First-principles data

r2SCAN gives MgZnSiAl₂ (I4mm) (+3% uniaxial strain parallel to [110]) an average volume per atom of 17.8 A^3/atom.
PBEsol gives Ti₂Si (I4/mcm) a c33 of 308.1 GPa, a c44 of 131.8 GPa, a VRH Poisson's ratio of 0.212, a vL (polycrystal) of 8.005 km s⁻¹, a polycrystalline transverse sound velocity of 4.838 km s⁻¹ and a θD from elastic constants of 643.8 K.
GAM predicts that Mn₄AlC₂As (P6̄m2) (spin-polarized, FM) (remark: doubtful: it relaxed to a cell whose proportions differ from the given one's by over 8%) has a density of states within about 0.2 eV of the Fermi energy of 0.500 states/eV per atom, a spin polarisation in the vicinity of the Fermi level of -44.50 % and a largest local magnetic moment (spin contribution) of 2.746 μB.
PBEsol gives Ce₂NiRh₅B₂ (I4/mmm) a magnetization M of 0.09 Bohr magnetons per atom.
PET-OMAD-S (machine-learned potential) gives Ti₅C₃P₂ (R3̄m) a B0 of 195 GPa.
HSE06+D3 gives C₉H₁₀P₂ (P2₁) a mean radius of the first coordination shell around the phosphorus site of 1.413 Å.
PBEsol+D3(BJ) gives InGa5Te3Se3 (Cm) a theoretical direct gap Eg,dir of 1.065 eV.
HSE06 gives W₂NiPt (Pmmm) a density of states within about 0.4 eV of the Fermi energy of 0.512 states/eV per atom.
HSE06 predicts that Zn₃In₃Si₂TaO₁₄ (P321) has a theoretical direct gap Eg,dir of 3.730 eV.
HSE06 gives CsK₂InBr₄ (I4/mmm) (at p = 1 GPa) an average volume per atom of 38.3 A^3/atom.
HSEsol predicts that SrCo2Ga2 (Fddd) has a theoretical direct gap Eg,dir of 0.302 eV.
PBEsol gives KYbBr3 (Pm-3m) (-0.75% biaxial strain in the (111) plane) a conduction-band effective mass of 0.36 m₀.
PBEsol predicts that rutile-type MnF₂ has a theoretical direct gap Eg,dir of 1.977 eV. In experiments on it, the band gap is 9.0 eV (rutile).
TASK gives InGa₃PSb₃ (Amm2) a conduction-band effective mass of 0.06 m₀.
MACE-MPA-0 (machine-learned potential) gives Pt2ZnSi (P21/m) a B0 of 112 GPa.
PBEsol predicts that Fe2Rh5Ni (I4/mmm) has an average volume per atom of 12.7 A^3/atom.
PBEsol predicts that MoIr3 (Cmcm) has a ΔEf of -0.35 eV atom⁻¹.
PBEsol gives Ba₃Ca₂Nb₄O₁₅ (P3m1) a ΔEf of -2.98 eV atom⁻¹.
GAM predicts that NiAgAl₂ (Fm3̄m) has a lowest zone-center optical phonon frequency (negative if imaginary) of 142.6 1/cm.
HSE06 gives SnC (P3m1) a ΔEf of 0.77 eV atom⁻¹.
PBEsol predicts that HfZrGe₂As₂ (P4mm) has a density of states within about 0.2 eV of the Fermi energy of 0.341 states/eV per atom.
rev-vdW-DF2 gives SnS2 (R-3m) (at 3 GPa) a conduction-band effective mass of 0.35 m₀.
SCAN predicts that FeNiTi₂O₆ (R3) has a largest local magnetic moment (spin contribution) of 3.682 μB.
PBEsol gives BaCu₂O₃ (Cmmm) (biaxial ε∥ = +0.5%, (001) plane) a density of states within about 0.2 eV of the Fermi energy of 0.307 states/eV per atom, an E_strain of 0.559 meV atom⁻¹ and a half-trace of the in-plane stress tensor (compression negative) of 1.597 GPa.